First-principles data

## elpasolite CLLB (No. 225)
r2SCAN+rVV10 results
heat of formation: -2.11 eV atom⁻¹

## La₂C₂Te (No. 15)
r2SCAN results
heat of formation: -0.99 eV atom⁻¹

## Lu₂Ni₂Al (No. 71)
r2SCAN results
heat of formation: -0.58 eV atom⁻¹

## Ti3ZnC2 (P63/mmc)
r2SCAN results
heat of formation: -0.77 eV atom⁻¹

## NdFe₂Al (No. 51)
r2SCAN results
heat of formation: -0.18 eV atom⁻¹

## Li₃HgN (No. 221)
r2SCAN results
heat of formation: -0.34 eV atom⁻¹

## Rb₂LiNbS₄ (No. 70)
r2SCAN+rVV10 results
heat of formation: -1.43 eV atom⁻¹

## Al2AsP (I-42d)
r2SCAN+rVV10 results
heat of formation: -0.67 eV atom⁻¹